Simulation summary

r2SCAN+rVV10 with HSE06 band edges predicts that P-6m2 MoC(10-10) on C2/c MgGeO3(110) (remark: this method failed a lab check: a barrier's change between two metals on one substrate) has an electron barrier of 0.368 eV and a hole barrier of 4.22 eV.